Relaxed structures from a DFT study of the aqueous cleavage of the Si-O bond of Si(CH3)2(OH)-OSi(OH)3 (a cluster model of a low-k organosilicate) by HF with H3PO4; 3 further explicit waters, its parts already together

They can include metastable forms and fragments. Learned potentials proposed many of the starting structures.

The reactants' complex (2 C, 1 F, 20 H, 12 O, 1 P and 2 Si atoms, singlet), relaxed in B3LYP-D4 in a continuum of water:
38
pbc="F F F"
C -2.016 1.918 1.239
Si -0.344 2.066 0.462
C 0.659 3.519 1.004
O -0.472 2.138 -1.192
O 0.488 0.651 0.85
Si 2.051 0.118 0.908
O 2.971 0.962 -0.139
O 2.036 -1.486 0.652
O 2.701 0.304 2.396
F -1.953 0.306 -2.381
O -2.05 -3.539 0.414
P -1.419 -2.183 -0.009
O -2.561 -1.511 -0.821
O -1.205 -1.403 1.348
O -0.122 -2.284 -0.764
O -0.628 -5.063 1.923
O 0.144 -0.855 -2.914
O 1.695 1.197 -2.528
H -1.93 1.76 2.326
H -2.578 1.074 0.811
H -2.596 2.84 1.068
H 0.866 3.461 2.085
H 0.118 4.459 0.808
H 1.621 3.558 0.47
H -1.101 1.505 -1.628
H 2.643 1.06 -1.066
H 1.302 -1.859 0.102
H 2.972 1.191 2.675
H 0.221 -5.286 1.507
H -1.474 -4.137 1.013
H -2.318 -0.729 -1.454
H -0.603 -0.615 1.262
H -0.39 -4.608 2.747
H -0.758 -0.349 -2.804
H 0.165 -1.458 -2.097
H 0.856 -0.139 -2.808
H 0.954 1.749 -2.168
H 2.054 1.667 -3.297

The products' complex (2 C, 1 F, 20 H, 12 O, 1 P and 2 Si atoms, singlet), relaxed in B3LYP-D4 in a continuum of water:
38
pbc="F F F"
C 1.363 2.115 1.373
Si -0.472 2.099 1.19
C -1.442 1.174 2.453
O -0.936 1.529 -0.298
O 2.445 -0.218 -1.362
Si 1.68 0.385 -2.662
O 2.796 0.768 -3.787
O 0.829 1.765 -2.355
O 0.563 -0.696 -3.17
F -0.961 3.661 1.24
O -0.243 -2.701 -1.624
P -0.535 -1.985 -0.254
O -1.688 -0.941 -0.517
O 0.671 -1.322 0.332
O -1.14 -3.142 0.586
O -1.165 -2.79 3.101
O -2.006 -0.192 -3.388
O 1.109 -1.325 3.03
H 1.834 2.678 0.551
H 1.755 1.087 1.357
H 1.652 2.584 2.327
H -2.523 1.306 2.286
H -1.199 1.527 3.468
H -1.212 0.099 2.396
H -0.343 1.691 -1.075
H 3.533 0.16 -3.954
H 1.315 2.597 -2.237
H -0.375 -0.4 -3.373
H 1.024 -0.422 3.371
H 0.124 -2.061 -2.302
H -1.412 0.031 -0.417
H 1.867 -0.632 -0.669
H -1.917 -2.246 3.383
H -1.19 -2.991 1.612
H -2.267 0.742 -3.412
H -2.186 -0.478 -2.473
H 1.013 -1.239 2.052
H -0.36 -2.217 3.221

The reactants' complex (2 C, 1 F, 20 H, 12 O, 1 P and 2 Si atoms, singlet), relaxed in B3LYP-D4 in a continuum of water:
38
pbc="F F F"
C 2.703 2.095 0.479
Si 1.499 0.714 0.735
C 1.013 0.395 2.486
O 2.129 -0.713 0.139
O 0.128 1.049 -0.14
Si -0.6 1.18 -1.569
O 0.442 1.112 -2.835
O -1.468 2.539 -1.698
O -1.528 -0.189 -1.684
F -2.658 3.394 0.506
O -0.602 -4.729 0.259
P -0.387 -3.165 0.346
O -0.615 -2.641 -1.121
O 1.135 -3.008 0.67
O -1.312 -2.592 1.352
O -3.052 -0.601 0.719
O 2.549 -0.736 -2.501
O -2.606 1.604 2.069
H 2.951 2.199 -0.59
H 3.637 1.911 1.034
H 2.275 3.05 0.827
H 1.891 0.122 3.093
H 0.281 -0.426 2.542
H 0.558 1.296 2.928
H 2.354 -0.751 -0.835
H 0.841 1.932 -3.165
H -1.932 2.893 -0.9
H -2.074 -0.307 -2.479
H -2.625 2.6 1.21
H 0.006 -5.213 -0.328
H -0.958 -1.712 -1.25
H 1.542 -2.087 0.479
H -2.463 -1.335 1.019
H -2.722 -0.415 -0.182
H 2.326 -1.602 -2.876
H 1.82 -0.141 -2.782
H -2.751 0.735 1.573
H -1.725 1.542 2.472

An intermediate (2 C, 1 F, 20 H, 12 O, 1 P and 2 Si atoms, singlet), relaxed in B3LYP-D4 in a continuum of water:
38
pbc="F F F"
C 2.499 2.246 0.468
Si 1.079 1.116 0.894
C 0.904 0.224 2.52
O 2.338 -0.44 0.268
O 0.089 0.621 -0.359
Si -0.663 0.953 -1.724
O 0.389 0.787 -2.964
O -1.304 2.446 -1.855
O -1.856 -0.206 -1.78
F -0.026 2.387 1.357
O -0.603 -4.583 0.498
P -0.413 -3.001 0.318
O -1.003 -2.776 -1.152
O 1.062 -2.765 0.368
O -1.27 -2.259 1.321
O -2.971 -0.596 0.674
O 2.961 -0.107 -2.362
O -2.583 1.673 1.789
H 2.728 2.182 -0.608
H 3.408 1.944 1.012
H 2.275 3.294 0.712
H 1.416 -0.745 2.571
H -0.162 0.072 2.746
H 1.312 0.873 3.313
H 2.61 -0.343 -0.682
H 0.183 1.137 -3.845
H -2 2.723 -1.24
H -2.455 -0.232 -2.544
H -1.647 1.959 1.673
H -1.532 -4.868 0.55
H -1.301 -1.859 -1.365
H 1.859 -1.315 0.312
H -2.238 -1.315 0.982
H -2.756 -0.423 -0.278
H 3.131 -0.952 -2.806
H 2.083 0.184 -2.694
H -2.807 0.294 1.167
H -2.738 1.67 2.747

An intermediate (2 C, 1 F, 20 H, 12 O, 1 P and 2 Si atoms, singlet), relaxed in B3LYP-D4 in a continuum of water:
38
pbc="F F F"
C 2.152 2.661 -0.251
Si 0.736 1.492 0.099
C 0.352 0.968 1.854
O -0.231 0.948 -1.234
O 1.728 -0.071 -0.238
Si 2.611 -0.449 -1.537
O 4.206 -0.097 -1.466
O 2.096 0.362 -2.865
O 2.418 -2.09 -1.714
F -0.455 2.856 0.223
O 0.063 -3.285 -1.4
P -0.715 -2.533 -0.255
O -1.415 -1.277 -0.916
O 0.353 -2.005 0.761
O -1.719 -3.411 0.385
O -3.407 -0.202 0.555
O -3.178 -2.049 2.285
O -2.834 2.178 1.213
H 2.204 2.885 -1.329
H 3.12 2.233 0.048
H 2.012 3.616 0.278
H 1.127 0.313 2.276
H -0.606 0.424 1.891
H 0.249 1.856 2.495
H -0.941 1.57 -1.459
H 4.766 -0.572 -0.835
H 1.171 0.661 -2.793
H 3 -2.56 -2.332
H -1.967 2.476 0.841
H 0.966 -2.895 -1.6
H -0.87 -0.419 -1.105
H 0.968 -1.26 0.421
H -3.348 -0.859 1.353
H -3.151 0.767 0.838
H -2.602 -1.842 3.037
H -2.645 -2.643 1.699
H -3.498 2.788 0.855
H -2.718 -0.534 -0.081
